Calculated properties

At the LDA+SOC level, a (100) film of ScTe4 (about 13 Å thick) shows an ionization energy of 5.10 eV.

According to DFT-HSE06, a Sn substitutional on Sc (Sn(Sc)) in a sheet of ScPS4 (scandium thiophosphate) (1 out of 6) (remark: doubtful) has an ionization energy of 6.10 eV.

At the DFT (LDA) level, the (100) surface of GaB2As2Sb [Imm2] (3.5 Å film) shows an ionization energy of 5.10 eV.

According to TASK, the (110) facet of cubic CdPo (cadmium polonide) [F-43m, No. 216] (11.8 Å slab) has an ionization energy of 5.08 eV.

At the HISS level, the (10-10) facet of rhombohedral Sc2S3 (scandium(III) sulfide) [R-3c, No. 167] (3.7 Å slab) shows an ionization energy of 7.43 eV.

At the HISS level, the (111) facet of cubic Rb2MnI6 [Fm-3m, No. 225] (12.8 Å slab) shows an ionization energy of 6.37 eV.

At the r²SCAN+SOC level, the (100) facet of tetragonal HgTlCl [P4/nmm, No. 129] (6.5 Å slab) shows an ionization energy of 5.58 eV.

At the DFT-PBEsol level, the (100) surface of RbLi2F3 [I4/mmm] (7.7 Å film) shows an ionization energy of 6.88 eV.

According to DFT-r2SCAN, a nanosheet of AsP5 (remark: doubtful) has an ionization energy of 5.32 eV.

According to r²SCAN+D4, the (11-20) facet of trigonal In3GaPAs3 [P3m1, No. 156] (4.2 Å slab) has an ionization energy of 5.67 eV.

According to r²SCAN+D3(BJ)-ATM, the (010) facet of monoclinic InGa4NAs4 [Cm, No. 8] (7.8 Å slab) has an ionization energy of 5.28 eV.

According to r²SCAN+D3(BJ), a nanosheet of monoclinic Bi2Sb4S3Te6 [Cm, No. 8] (1 layer thick) (remark: doubtful) has an ionization energy of 5.25 eV.

At the DFT-PBEsol level, the (010) facet of monoclinic CsThS2F [P21/m, No. 11] (4.2 Å slab) shows an ionization energy of 4.80 eV.

According to DFT-r2SCAN, the (10-10) facet of rhombohedral RbTlI2 [R-3m, No. 166] (8.7 Å slab) has an ionization energy of 5.35 eV.

According to DFT-PBEsol, the (010) facet of orthorhombic Al2BiSbO8 [Cmmm, No. 65] (9.8 Å slab) has an ionization energy of 7.54 eV.

According to DFT-r2SCAN, the (11-20) facet of rhombohedral NaTbS2 [R-3m, No. 166] (4.0 Å slab) has an ionization energy of 4.60 eV.